Computed values

When a C atom (bonded to 3 H and C; one of 4 alike) of intact adsorbed SiH3(NiPr2) on hydroxylated monoclinic HfO2(-111), with 2.3 terminal OH and 2.3 bridging OH per nm² (coverage 0.76 per nm²) is calculated with r²SCAN ΔSCF on r²SCAN+rVV10 geometries (remark: not checked against measurements), the C 1s core-level shift with respect to C bound to 3 H and another C in gaseous SiH3(NiPr2) is -0.77 eV and the C 1s BE shift due to initial-state effects (ref. C bound to 3 H and C in SiH3(NiPr2) vapour) is 0.10 eV.

When a C atom (in C4H10AlO; bonded to H, O and 2 C) of the adsorbed product of the step O-H* + AlMe2(OiPr) → O-AlMe(OiPr)* + CH4 on hydroxyl-covered (0001) face of alpha-Al2O3 bearing 15.3 bridged OH groups per square nanometre (coverage = 0.73/nm2) is calculated with r²SCAN ΔSCF on r²SCAN+rVV10 geometries (remark: not checked against measurements; the product may have lower forms), the C 1s core-level shift (CLS) referenced to the C atom with H, O and 2 C neighbors in gas-phase Al(CH3)2(OiPr) is -1.72 eV and the initial-state part of the C 1s shift (relative to C bonded to H, O and 2 C in gaseous AlMe2(OiPr)) is -0.94 eV.

When a C atom (in a molecule with no bond to the surface; bonded to 3 H and Ga; C-Ga 1.92 Å) of intact adsorbed GaMe3 on bare β-Si3N4(10-10) (coverage 0.76 per nm²) is calculated with r²SCAN ΔSCF on r²SCAN+rVV10 geometries (remark: not checked against measurements; partly dissociated, with a bond stretched by over 18%; at best metastable, as a reacted form is lower; less sure, as electrons probably drifted into a level that the hole pulls down; a charge-transfer final state, so the main line may lie higher), the C 1s core-level shift relative to C bonded to 3 H and Ga in gas-phase GaMe3 is 2.15 eV and the ΔBE_final(C 1s) vs. gas-phase GaMe3, C with 3 H and Ga neighbours is -1.41 eV.

We ran r²SCAN ΔSCF on r²SCAN+rVV10 geometries on a C atom (bonded to O and Mo; C-O 1.14 Å, C-Mo 2.06 Å; one of 2 alike) of intact adsorbed Mo(CO)6 on bare AlN(10-10) (coverage 1.08 per nm²) (remark: not checked against measurements; a bond of the surface opens) and found that its C 1s CLS relative to the C bonded to O and Mo in gas-phase molybdenum hexacarbonyl is -2.73 eV, its initial-state part of the C 1s shift (relative to C bonded to O and Mo in gaseous hexacarbonylmolybdenum) is -1.43 eV and its final-state (screening) part of the C 1s shift (relative to C bonded to O and Mo in gaseous hexacarbonylmolybdenum) is -1.30 eV.

We ran RPBE ΔSCF on r²SCAN+rVV10 geometries on a C atom (in CH3S; bonded to 3 H and S) of reacted MeSH (split into CH3S (on Rh) and H (on Rh)) on Rh(111) (clean surface) (coverage = 1.01/nm2) (remark: not checked against measurements; other products may be lower) and found that its core-level C 1s binding-energy shift (relative to C bonded to 3 H and S in gaseous MeSH, after adding the adsorbate-free surface's work function) is -1.63 eV.

When a C atom (in C3MnO3; bonded to O and Mn; one of 3 alike) of the adsorbed product of the step O-H* + Mn(MeCp)(CO)3 → O-Mn(CO)3* + MeCpH on α-cristobalite SiO2(101) with 4.9 single silanols per nm² (coverage 0.61 per nm²) is calculated with HSE06 ΔSCF on r²SCAN+rVV10 geometries (remark: not checked against measurements; the product may have lower forms; less sure, as electrons probably drifted into a level that the hole pulls down), the core-level C 1s binding-energy shift (relative to C bonded to O and Mn in gaseous Mn(MeCp)(CO)3) is 0.33 eV.

When a C atom (in C8H13Pt; bonded to H, 2 C and Pt; one of 4 alike) of the adsorbed product of the step Pt(MeCp)Me3 → Pt(MeCp)Me2* + Me* on Cu(111) (clean surface) (coverage = 1.14/nm2) is calculated with PBEsol ΔSCF on r²SCAN+rVV10 geometries (remark: not checked against measurements; the product may have lower forms; the hole is probably overscreened in this small cell; a charge-transfer final state, so the main line may lie higher), the core-level C 1s binding-energy shift (relative to C bonded to H, 2 C and Pt in gaseous Pt(MeCp)Me3, C-C 1.43 Å, C-Pt 2.33 Å, after adding the adsorbate-free surface's work function) is -0.63 eV.

When a C atom (in CH3; bonded to 3 H, and to Si of the surface; one of 2 alike) of reacted InMe3 (split into CH3In (on Si) and 2 × CH3 (on Si)) on bare Si(111), with adatoms and rest atoms (2×2) (coverage 0.65 per nm²) is calculated with r²SCAN ΔSCF on r²SCAN+rVV10 geometries (remark: not checked against measurements; the real surface's full reconstruction is left out; other products may be lower), the C 1s CLS (ref.: C bonded to 3 H and In in InMe3 gas) is -0.68 eV, the ΔEIS(C 1s) relative to C bonded to 3 H and In in gaseous InMe3 is 0.91 eV and the relaxation contribution to the C 1s BE shift relative to C bonded to 3 H and In in the free InMe3 molecule is -1.59 eV.